Crystal & Space group & Case & Theory & Result \\
\hline
trigonal Cr$_2$Se$_3$ & P$\bar{3}$1c, #163 & Zn atom occupying a Cr lattice site (site 2 of 3), 1 in 16 & DFT-PBEsol & lattice constant a 6.234 Å; lattice constant c 11.49 Å; mean distance from the doped site to its 6 nearest neighbours 2.593 Å; change in volume per atom 0.157 % \\
monoclinic Sc$_6$SeS$_5$ & C2/m, #12 & O atom occupying a S lattice site (site 2 of 3), 1 in 20 & DFT-r2SCAN & lattice constant a 6.399 Å; lattice constant b 11.10 Å; lattice constant c 6.401 Å; mean distance from the doped site to its 6 nearest neighbours 2.413 Å; change in volume per atom -1.551 % \\
trigonal Ti$_6$PdSb$_2$ & P31m, #157 & - & DFT-r2SCAN & lattice constant a 7.361 Å; lattice constant c 3.466 Å \\
tetragonal FeF$_3$ & I4$_1$/amd, #141 & Mn atom occupying a Fe lattice site, 1 in 8 & DFT-r2SCAN & lattice constant a 7.294 Å; lattice constant c 10.36 Å; mean distance from the doped site to its 6 nearest neighbours 1.918 Å; change in volume per atom -0.240 % \\
Ca3In12Sn & P4/mmm & Cd substituting for In (site 1 of 5), 1 in 24 & DFT-r2SCAN & lattice constant a 4.665 Å; lattice constant c 19.08 Å; mean distance from the doped site to its 12 nearest neighbours 3.289 Å; change in volume per atom -0.387 % \\
trigonal SiC & P3m1, #156 & Na atom occupying a Si lattice site (site 3 of 5), 1 in 35 & DFT-r2SCAN & lattice constant a 3.093 Å; lattice constant c 12.65 Å; mean distance from the doped site to its 4 nearest neighbours 2.209 Å; change in volume per atom 1.405 % \\
tetragonal VPd$_3$Cu$_2$ & P4/mmm, #123 & - & DFT-r2SCAN & lattice constant a 2.749 Å; lattice constant c 10.69 Å; density 10.22 g/cm³; mean distance to the nearest neighbour 2.628 Å; shortest distance between two atoms 2.601 Å \\
monoclinic Ag$_2$HgGeSe$_2$Te$_2$ & C2, #5 & Cu atom occupying a Hg lattice site, 1 in 4 & DFT-r2SCAN & lattice constant a 13.80 Å; lattice constant b 6.041 Å; lattice constant c 6.034 Å; mean distance from the doped site to its 4 nearest neighbours 2.548 Å; change in volume per atom -2.192 % \\
cubic Co$_7$Pt & Fm$\bar{3}$m, #225 & Cu atom occupying a Pt lattice site, 1 in 4 & DFT-r2SCAN & lattice constant a 7.145 Å; mean distance from the doped site to its 12 nearest neighbours 2.494 Å; change in volume per atom -1.484 % \\
tetragonal Y$_5$GeTe$_4$ & I4/m, #87 & - & DFT-r2SCAN & lattice constant a 9.708 Å; lattice constant c 6.094 Å; density 5.941 g/cm³; mean distance to the nearest neighbour 2.940 Å; shortest distance between two atoms 2.820 Å \\
Ba3WO6 & P21/c & - & DFT-HSE06 & lattice constant a 6.125 Å; lattice constant b 6.294 Å; lattice constant c 10.62 Å; β of the conventional cell 124.6 ° \\
orthorhombic Pt$_5$Sn & Cmmm, #65 & - & DFT-r2SCAN & lattice constant a 4.025 Å; lattice constant b 11.88 Å; lattice constant c 4.001 Å \\
tetragonal Ag$_2$CdSnTe$_4$ & I$\bar{4}$2m, #121 & - & DFT-r2SCAN & lattice constant a 6.493 Å; lattice constant c 12.91 Å \\
trigonal Sc$_2$CF$_2$ & P$\bar{3}$m1, #164 & - & HSE06+D3 & lattice constant a 3.281 Å; lattice constant c 6.767 Å \\
La2WO6 & P21/c & Cl substituting for O (site 2 of 3), 8.33% Cl & DFT-HSE06 & lattice constant a 5.741 Å; lattice constant b 6.274 Å; lattice constant c 9.441 Å; mean distance from the doped site to its nearest neighbour 2.842 Å; change in volume per atom 5.129 % \\
orthorhombic W$_3$Ag & Immm, #71 & - & DFT-r2SCAN & lattice constant a 3.303 Å; lattice constant b 4.467 Å; lattice constant c 8.803 Å; density 16.86 g/cm³; mean distance to the nearest neighbour 2.688 Å; shortest distance between two atoms 2.658 Å \\